Simulation summary

crystal; symmetry; method; result; experiment
SrAuO2; C2/m, no. 12; r2SCAN; "ρ 8.31 g/cm³; formation energy with respect to competing phases 49 meV atom⁻¹; cohesive energy of the solid 4.41 eV atom⁻¹"; -
Ba3CaPd; Cm, no. 8; r2SCAN; "ρ 3.97 g/cm³; cohesive energy of the solid 2.72 eV atom⁻¹; electronic DOS g(E_F) 0.69 per eV per atom"; -
Nd2Ga7; Fm-3m, no. 225; r2SCAN; "ρ 6.97 g/cm³; formation energy with respect to competing phases 93 meV atom⁻¹; electronic DOS g(E_F) 0.42 per eV per atom"; -
Fe3Co3Ga2B; P-62m, no. 189; r2SCAN; "ρ 8.10 g/cm³; formation energy with respect to competing phases 102 meV atom⁻¹; cohesive energy of the solid 4.59 eV atom⁻¹; electronic DOS g(E_F) 0.51 per eV per atom"; -
Y4NiMn3O12; P-1, no. 2; r2SCAN; "ρ 5.82 g/cm³; formation energy with respect to competing phases 6 meV atom⁻¹; cohesive energy of the solid 6.19 eV atom⁻¹"; -
Ta4Mo; I4/mmm, no. 139; r2SCAN; "ρ 15.58 g/cm³; formation energy with respect to competing phases 20 meV atom⁻¹; cohesive energy of the solid 7.57 eV atom⁻¹; electronic DOS g(E_F) 1.08 per eV per atom"; -
Ti3O3N2; Cmcm, no. 63; r2SCAN+U; "ρ 3.96 g/cm³; formation energy with respect to competing phases -5 meV atom⁻¹"; -
Ag2ZrTe3; C2/m, no. 12; r2SCAN+rVV10; "ρ 6.87 g/cm³; formation energy with respect to competing phases 7 meV atom⁻¹; cohesive energy of the solid 3.87 eV atom⁻¹"; -
BaGd2NiO5; Immm, no. 71; r2SCAN+U; "ρ 7.73 g/cm³; formation energy with respect to competing phases -1 meV atom⁻¹"; -
Li3Ca2SbO6; Fddd; r2SCAN; "ρ 3.78 g/cm³; formation energy with respect to competing phases 32 meV atom⁻¹; cohesive energy of the solid 4.76 eV atom⁻¹"; -
Nb4GaC3; P63/mmc, no. 194; r2SCAN+rVV10; "ρ 7.74 g/cm³; formation energy with respect to competing phases -15 meV atom⁻¹; cohesive energy of the solid 7.34 eV atom⁻¹; electronic DOS g(E_F) 0.28 per eV per atom"; -
Ta2NbMoTe8; Imm2, no. 44; vdW-DF3-opt2; "ρ 8.41 g/cm³; formation energy with respect to competing phases 31 meV atom⁻¹; electronic DOS g(E_F) 0.76 per eV per atom"; -
B33 ZrAl; -; optB86b-vdW; "ρ 5.04 g/cm³; formation energy with respect to competing phases 25 meV atom⁻¹; electronic DOS g(E_F) 0.66 per eV per atom"; density = 5.022 g/cm³ (X-ray density)
La2Ga2Se; R-3m, no. 166; r2SCAN+rVV10; "ρ 6.44 g/cm³; formation energy with respect to competing phases -43 meV atom⁻¹; cohesive energy of the solid 4.88 eV atom⁻¹; electronic DOS g(E_F) 0.35 per eV per atom"; -
Zr6MoZn5; Cmmm, no. 65; r2SCAN; "ρ 7.27 g/cm³; formation energy with respect to competing phases -1 meV atom⁻¹; cohesive energy of the solid 4.21 eV atom⁻¹; electronic DOS g(E_F) 0.66 per eV per atom"; -
ZrO2; P42/nmc, no. 137; r2SCAN+rVV10; "ρ 6.09 g/cm³; formation energy with respect to competing phases 20 meV atom⁻¹; cohesive energy of the solid 7.67 eV atom⁻¹"; "density = 6.1 g/cm³ (tetragonal, high-temperature form); ZrO2 (monoclinic, P21/c): cohesive energy = 7.562 eV per atom (0 K)"
CsRb2Au7; Amm2, no. 38; r2SCAN; "ρ 10.00 g/cm³; formation energy with respect to competing phases -1 meV atom⁻¹; cohesive energy of the solid 2.91 eV atom⁻¹; electronic DOS g(E_F) 0.22 per eV per atom"; -
Fe8Co2Si; C2/m, no. 12; r2SCAN; "ρ 7.85 g/cm³; formation energy with respect to competing phases 16 meV atom⁻¹; cohesive energy of the solid 4.84 eV atom⁻¹; electronic DOS g(E_F) 0.40 per eV per atom"; -
ordered Sb2Se0.75S2.25; P-1, no. 2; r2SCAN+rVV10; "ρ 4.91 g/cm³; formation energy with respect to competing phases 4 meV atom⁻¹; cohesive energy of the solid 3.22 eV atom⁻¹"; -
CaB2C6; Fmm2; r2SCAN+rVV10; "ρ 2.18 g/cm³; formation energy with respect to competing phases 47 meV atom⁻¹; cohesive energy of the solid 6.99 eV atom⁻¹"; -
Ca5Al5Sn; P-6m2, no. 187; r2SCAN; "ρ 2.72 g/cm³; formation energy with respect to competing phases 26 meV atom⁻¹; cohesive energy of the solid 3.31 eV atom⁻¹; electronic DOS g(E_F) 0.37 per eV per atom"; -
ZnInAlSe4; I-4; r2SCAN+rVV10; "ρ 4.87 g/cm³; formation energy with respect to competing phases -1 meV atom⁻¹; cohesive energy of the solid 3.55 eV atom⁻¹"; -
Pt7Ag4; C2/m, no. 12; r2SCAN; "ρ 17.10 g/cm³; formation energy with respect to competing phases 26 meV atom⁻¹; cohesive energy of the solid 4.69 eV atom⁻¹; electronic DOS g(E_F) 0.74 per eV per atom"; -
ZrTi2PdO; I4/mcm; r2SCAN; "ρ 6.98 g/cm³; formation energy with respect to competing phases 15 meV atom⁻¹; cohesive energy of the solid 5.85 eV atom⁻¹; electronic DOS g(E_F) 0.59 per eV per atom"; -